Simulation summary

1. AgIn2Sb in Cm, no. 8: BEEF-vdW calculated bandgap energy 0.00 eV